Simulation summary

Q: What does binary-encounter-Bethe (BEB) theory on Hartree-Fock orbitals with an ωB97M-V threshold give for gaseous SnH2F2 (name: difluorodihydridotin)?
A: The peak total electron-impact ionization cross section is 5.66 Å².

Q: What does binary-encounter-Bethe (BEB) theory on Hartree-Fock orbitals with an ωB97M-V threshold give for gaseous Ga(CH2tBu)Cl2 (name: dichloro(neopentyl)gallium) (remark: not checked against measurements)?
A: The peak total electron-impact ionization cross section is 21.3 Å² and the electron energy at the peak of the ionization cross section is 75 eV.

Q: What does binary-encounter-Bethe (BEB) theory on Hartree-Fock orbitals with an ωB97M-V threshold give for gaseous PMe2(iPr) (name: isopropyldimethylphosphine) (remark: not checked against measurements)?
A: The peak total electron-impact ionization cross section is 17.6 Å² and the electron energy at the peak of the ionization cross section is 70 eV.

Q: What does binary-encounter-Bethe (BEB) theory on Hartree-Fock orbitals with an ωB97M-V threshold give for gaseous AlH2(NH3) (name: amminedihydridoaluminium) (remark: not checked against measurements)?
A: The peak total electron-impact ionization cross section is 7.96 Å² and the electron energy at the peak of the ionization cross section is 54 eV.

Q: What does binary-encounter-Bethe (BEB) theory on Hartree-Fock orbitals with an ωB97M-V threshold give for gaseous HfCl(OMe) (name: chloro(methoxo)hafnium) (remark: not checked against measurements; Hartree-Fock's electronic state may differ from DFT's; the spin-orbit correction may lower a closed shell slightly too much)?
A: The peak total electron-impact ionization cross section is 12.2 Å² and the electron energy at the peak of the ionization cross section is 69 eV.

Q: What does binary-encounter-Bethe (BEB) theory on Hartree-Fock orbitals with an ωB97M-V threshold give for gaseous SiEtCl3 (name: trichloro(ethyl)silane) (remark: not checked against measurements)?
A: The peak total electron-impact ionization cross section is 16.7 Å² and the electron energy at the peak of the ionization cross section is 72 eV.

Q: What does binary-encounter-Bethe (BEB) theory on Hartree-Fock orbitals with an ωB97M-V threshold give for gaseous SiHClBr2 (name: dibromochlorosilane) (remark: not checked against measurements)?
A: The peak total electron-impact ionization cross section is 13.5 Å² and the electron energy at the peak of the ionization cross section is 66 eV.

Task: estimate the binary-encounter-Bethe (BEB) theory on Hartree-Fock orbitals with an ωB97M-V threshold result for gaseous ZrEt4 (name: tetraethylzirconium) (remark: not checked against measurements; Hartree-Fock's electronic state may differ from DFT's).
Answer: peak total electron-impact ionization cross section 28.3 Å² and electron energy at the peak of the ionization cross section 71 eV

Task: estimate the binary-encounter-Bethe (BEB) theory on Hartree-Fock orbitals with an ωB97M-V threshold result for gaseous SiMe(NH2)3 (name: triamino(methyl)silane) (remark: not checked against measurements).
Answer: peak total electron-impact ionization cross section 13.5 Å² and electron energy at the peak of the ionization cross section 76 eV

Q: What does binary-encounter-Bethe (BEB) theory on Hartree-Fock orbitals with an ωB97M-V threshold give for gaseous MgI2 (name: magnesium diiodide) (remark: not checked against measurements)?
A: The peak total electron-impact ionization cross section is 13.7 Å² and the electron energy at the peak of the ionization cross section is 50 eV.

Q: What does binary-encounter-Bethe (BEB) theory on Hartree-Fock orbitals with an ωB97M-V threshold give for gaseous GaCl3(NCMe) (name: (acetonitrile)trichlorogallium) (remark: not checked against measurements)?
A: The peak total electron-impact ionization cross section is 17.6 Å² and the electron energy at the peak of the ionization cross section is 74 eV.

Task: estimate the binary-encounter-Bethe (BEB) theory on Hartree-Fock orbitals with an ωB97M-V threshold result for gaseous SeOBr2 (name: dibromooxoselenium) (remark: not checked against measurements).
Answer: peak total electron-impact ionization cross section 11.9 Å² and electron energy at the peak of the ionization cross section 70 eV

Q: What does binary-encounter-Bethe (BEB) theory on Hartree-Fock orbitals with an ωB97M-V threshold give for gaseous RuMeCl (name: chloro(methyl)ruthenium) (remark: not checked against measurements; Hartree-Fock's electronic state may differ from DFT's; a ground state's spin is unsure)?
A: The peak total electron-impact ionization cross section is 11.0 Å² and the electron energy at the peak of the ionization cross section is 73 eV.

Task: estimate the binary-encounter-Bethe (BEB) theory on Hartree-Fock orbitals with an ωB97M-V threshold result for gaseous Fe(dmbd) (name: (2,3-dimethylbutadiene)iron) (remark: not checked against measurements; its ionization threshold is unsure; Hartree-Fock's electronic state may differ from DFT's).
Answer: peak total electron-impact ionization cross section 18.1 Å² and electron energy at the peak of the ionization cross section 74 eV

Task: estimate the binary-encounter-Bethe (BEB) theory on Hartree-Fock orbitals with an ωB97M-V threshold result for gaseous SeCl(NCO) (name: chloro(isocyanato)selenium) (remark: not checked against measurements).
Answer: peak total electron-impact ionization cross section 10.5 Å² and electron energy at the peak of the ionization cross section 78 eV

Q: What does binary-encounter-Bethe (BEB) theory on Hartree-Fock orbitals with an ωB97M-V threshold give for gaseous Ga(vinyl)2 (name: divinylgallium) (remark: not checked against measurements)?
A: The peak total electron-impact ionization cross section is 13.1 Å² and the electron energy at the peak of the ionization cross section is 70 eV.